MgAs2 (space group No. 98); SG4; CBM effective mass 0.12 m0
SrCuGaN (space group P4/nmm); DFT-HSE06; calculated E_gap 0.0 eV
Ge4SeSTe2 (space group No. 6), (1,1) superlattice; mTASK; strong-absorption onset (α = 10 μm⁻¹) 1.693 eV; reflectance (589 nm) 37.70 %; refractive index at 589 nm 3.946; k (589 nm) 0.934; refractive index at 193 nm 1.503; k (193 nm) 2.278
CaIrPtSiGe (space group No. 25), (1,1) superlattice; HSE12s; V/N 17 Å³/atom
ZrTaCo (space group Fmmm); DFT-r2SCAN; a 5.186 Å; cell parameter along the b axis 8.536 Å; c-axis lattice parameter 8.969 Å; density ρ 11.08 g/cc; average nearest-neighbor distance ⟨dNN⟩ 2.631 Å; mean Zr–neighbor distance (15 nearest neighbors) 3.052 Å
ZrNb2Mn (space group No. 123); DFT-r2SCAN; formation energy 0.1 eV/atom
ordered PbSe0.5S0.5 (space group No. 164), (3,3) superlattice; DFT-PBEsol; formation energy -0.5 eV/atom
BiSbNb2O8 (space group No. 8), (1,1) superlattice; SevenNet-l3i5 (machine-learned potential); highest Γ-point phonon frequency of the simulation cell 871.8 cm^-1
CrB-type titanium monoboride; DFT-r2SCAN; density of electronic states g(E) within roughly 0.4 eV on either side of the Fermi level 0.516 states/eV per atom
FePdNi2 (space group No. 123); WC; density of electronic states g(E) within roughly 0.4 eV on either side of the Fermi level 0.909 states/eV per atom; degree of spin polarisation around EF -59.72 %; largest on-site spin moment 2.995 μ_B
titanium orthosilicate (space group No. 141); DFT-HSE06; density ρ 4.033 g/cc; average nearest-neighbor distance ⟨dNN⟩ 1.675 Å; a 6.257 Å; c-axis lattice parameter 5.887 Å; mean Ti–neighbor distance (8 nearest neighbors) 2.090 Å
AgCuCdSnSe2S2 (space group No. 81), (2,2) superlattice; MACE-MPA-0 (machine-learned potential); G_Hill 14.62 GPa; E_VRH 39.84 GPa; isotropic Poisson ratio (VRH) 0.362; longitudinal sound speed in the polycrystalline material 3.633 km s⁻¹; isotropic aggregate VS 1.689 km s⁻¹; Debye temperature from elastic constants 192.9 K
TlRbLi2Se2 (space group No. 99); DFT-PBEsol (remark: doubtful); mh* (harmonic average over directions) 0.566 m0
InAl2GaAsPSb2 (space group P1), 1 + 1 superlattice; DFT-HSE06; density ρ 4.631 g/cc; average nearest-neighbor distance ⟨dNN⟩ 2.488 Å; a 5.958 Å; cell parameter along the b axis 5.965 Å; c-axis lattice parameter 7.251 Å; mean P–neighbor distance (4 nearest neighbors) 2.440 Å
Ca2Sn4Se3S3 (space group No. 10), (1,1) superlattice; DFT-PBEsol; formation energy -1.0 eV/atom
CrFeNi8 (space group No. 85), (2,2) superlattice; PBEsol+DMFT; largest screened d-shell local moment in the paramagnetic phase 2.408 μ_B; maximum short-time (τ = 0) d-shell moment 2.991 μ_B